PBEsol ΔSCF on r²SCAN+rVV10 geometries predicts that a surface Cu atom (bonded to H and 7 Cu, and to Si of the adsorbate; 0.1 Å above the adsorbate-free surface's top heavy atom; one of 2 alike) beside the adsorbed product of the step SiH2Cl2 → SiH2Cl* + Cl* on pristine Cu(110) (θ = 0.93 nm⁻²) (remark: its lab check passed, but had no case like this; the product may have lower forms) has a Cu 2p3/2 core-level binding energy (CLBE, Fermi-level reference, aligned to one measured peak) of 933.07 eV and an E$_B$(Cu 2p3/2) − E$_B$(substrate Cu 2p3/2) of 0.26 eV. r²SCAN on r²SCAN+rVV10 geometries gives a surface O atom (bonded to 2 Hf, and to Si of the adsorbate; 0.1 Å above the adsorbate-free surface's top heavy atom) beside reacted SiMe2Cl2 (split into C2H6ClSi (on Hf and O) and Cl (on Hf)) on bare m-HfO$_2$($\bar{1}$11) surface (θ = 0.76 nm⁻²) (remark: other products may be lower) a ground-state q$_{Bader}$(O) of -1.51 e and a Bader charge of O with the core hole (hole charge included) of -0.89 e. r²SCAN + Landauer transport gives Mn at the bcc Mo Σ5(001) twist boundary (occupying Mo lattice sites, 2.01 solutes per nm²) (remark: this method missed its lab check on pure metals' clean boundaries; what a magnetic solute adds depends strongly on the functional; the functionals differ on the solute's moment; may not be converged) an increase in resistance-area product over the clean boundary of 0.030 fΩ m², a resistance–area product (RA) of 1.15 fΩ m², a mean reflection coefficient for electrons of 58.7 % and an area-normalized Landauer conductance of 0.5103 ×10¹⁵ S/m². PBEsol ΔSCF on r²SCAN+rVV10 geometries gives a surface Rh atom (bonded to 9 Rh, and to Si of the adsorbate; 0.1 Å above the adsorbate-free surface's top heavy atom) beside intact adsorbed SiH2 on pristine Rh(111) (θ = 1.01 nm⁻²) (remark: its lab check passed, but had no case like this; partly dissociated, with a bond stretched by over 18%; at best metastable, as a reacted form is lower) a Rh 3d5/2 core-level binding energy (CLBE, Fermi-level reference, aligned to one measured peak) of 306.93 eV and an E$_B$(Rh 3d5/2) − E$_B$(substrate Rh 3d5/2) of -0.28 eV.